{"compound": "gaseous SiCl2(PH3)", "method": "PBE0-D3(BJ)", "Si-Cl bond length (central atom to ligand) [Å]": 2.146, "Si-P bond length (central atom to ligand) [Å]": 2.457, "IAO charge on the central Si [e]": 0.39, "central-atom Si charge from Bader charge analysis [e]": 1.42}
{"compound": "RhF₅ adsorbed at the Si-terminated (011) face of MnP-structured RhSi, with axes b < a < c", "method": "detailed balance with unit sticking on RPBE//rev-vdW-DF2", "remark": "the same calculation in rev-vdW-DF2 missed its lab check on binding energies", "log10 k_des (s⁻¹) at 200 °C": -39.4, "log10 k_des (s⁻¹) at 300 °C": -29.4, "log10 k_des (s⁻¹) at 400 °C": -22.4}
{"compound": "clean amorphous InGaZnO₄ surface", "system": "F atom (bonded to C; F-C 1.34 Å; one of 3 alike) of intact adsorbed hexafluoroacetylacetone (enol), coverage 0.86 × 10¹⁴ cm⁻²", "method": "HSE06 ΔSCF on r2SCAN+rVV10 geometries", "remark": "not checked against measurements; one small patch, and a learned potential made the glass; at best metastable, as a reacted form is lower; a bond of the surface opens", "F 1s core-level shift vs. C-bonded F lying 1.34 Å from its non-hydrogen neighbour in gaseous Hhfac [eV]": -1.02}
{"compound": "the gas-phase dissociative ionization e⁻ + TeO2(OH) → TeO2 + OH⁺ + 2 e⁻", "method": "CCSD(T)//ωB97X-D3(BJ)", "remark": "not checked against measurements", "thermochemical reaction threshold ΔE(0 K) [eV]": 14.33}
{"compound": "β-Si₃N₄", "space_group": "P6₃/m", "system": "Hᵢ, 1×10²⁰ cm⁻³ of defects in the +1 charge state, neglecting phonon-carrier scattering", "method": "r2SCAN + T-matrix and Boltzmann transport", "remark": "this method missed its lab check on dopants that give free carriers; the defect's scattering is probably a little low; this method makes the pure crystal's conductivity far too high", "average inverse relaxation time for phonon-defect scattering at 2 THz (force-constant change ΔK only) [ns⁻¹]": 0.070, "average inverse relaxation time for phonon-defect scattering at 3 THz (force-constant change ΔK only) [ns⁻¹]": 0.44, "average inverse relaxation time for phonon-defect scattering at 4 THz (force-constant change ΔK only) [ns⁻¹]": 1.4, "average inverse relaxation time for phonon-defect scattering at 6 THz (force-constant change ΔK only) [ns⁻¹]": 8.9, "average inverse relaxation time for phonon-defect scattering at 8 THz (force-constant change ΔK only) [ns⁻¹]": 15, "average inverse relaxation time for phonon-defect scattering at 12 THz (force-constant change ΔK only) [ns⁻¹]": 35}
{"compound": "vacancy of W in free-standing monolayer WSe2 (2H) under 2% biaxial compression", "method": "dielectric-dependent range-separated hybrid r2SCAN", "remark": "such values missed their lab check", "E(−/2−) - E_VBM [eV]": 2.36, "E_CBM - E(−/2−) [eV]": 0.31, "(-1/-2) transition level referenced to vacuum [eV]": -3.34}
{"compound": "BPSG oxide with atomic ratios B/Si = 3/14 and P/Si = 2/14 (simulation cell Si₂₈B₆P₄O₇₅)", "system": "reaction B-O + H2O → B-OH + H-O of one molecule with one B-O bond, lowest-lying among such bonds considered", "method": "r2SCAN on r2SCAN+rVV10 geometries", "remark": "the same calculation in r2SCAN+rVV10 missed its lab check on reaction energies; the glass is a bond-switching model", "energy of reaction from the separated gas molecule and glass, negative when energetically favored [eV]": -0.73}
{"compound": "amorphous SiO₂ with 4.1×10¹⁴ OH/cm²", "system": "reaction O-[C3H9Si]* + Ru(EtCp)2 → O-Ru(EtCp)* + [C3H9Si]EtCp (Ru(EtCp)2 = bis(ethylcyclopentadienyl)ruthenium) at a full inhibitor layer of hexamethyldisilazane (bound by SiMe3(NHSiMe3) + H* → SiC3H9* + SiC3H11N; 2.8 per nm²), supercell area of 1.45 nm²", "method": "rev-vdW-DF2//r2SCAN+rVV10", "remark": "not checked against measurements; from a constrained structure, not a true saddle; one patch of a glass that a learned potential made; the slab has a lower form", "ΔE_TS (vs. separated reactants) [eV]": 3.64, "reaction barrier from the adsorbed state [eV]": 4.12}
{"compound": "amorphous In-Zn-O with In:Zn = 1:2", "system": "metal atom (of those within 4 Å) whose 1s level changes most at an O vacancy (charge +2)", "method": "LAK ΔSCF on r2SCAN geometries", "remark": "not checked against measurements; a learned potential made the glass; without the cell's charged background, about 0.2 eV higher per unit of positive charge; some sites aren't minima in HSE06; some sites include a lasting rearrangement of the glass", "In 3d ⟨ΔE_b⟩ over 4 In sites (zero at the mean In binding energy of the film without defects) [eV]": 0.38, "In 3d XPS binding-energy shift from the element's average in the defect-free film (lowest of 4 sites occupied by In) [eV]": 0.23, "highest In 3d core-level shift among 4 In sites, relative to the mean In 3d binding energy of the defect-free film [eV]": 0.54}
{"compound": "InP", "space_group": "F-43m", "system": "(001)[100] shear loading, all other σ_ij = 0", "method": "r2SCAN", "stored elastic energy under 21% shear deformation [meV per atom]": 160.5, "stored elastic energy under 24.5% shear deformation [meV per atom]": 217.6, "stored elastic energy under 28% shear deformation [meV per atom]": 283.0, "stored elastic energy under 29.8% shear deformation [meV per atom]": 330.0}
{"compound": "dissociation of an isolated MnOF molecule into MnF and O⁻ upon capture of a free electron", "method": "ωB97M-V//ωB97X-D3(BJ)", "remark": "not checked against measurements; spin-contaminated", "thermochemical reaction threshold ΔE(0 K) [eV]": 2.56}
{"compound": "Ga/Lu co-substituted wurtzite AlN with cation-site fractions of 16.7% Ga and 16.7% Lu", "system": "cell and ions relaxed to zero stress, single Al₃₂Ga₈Lu₈N₄₈ SQS cell", "method": "r2SCAN+rVV10", "static relative permittivity ε_r normal to c at constant strain": 8.92, "κ_33 (static, fixed strain)": 10.75}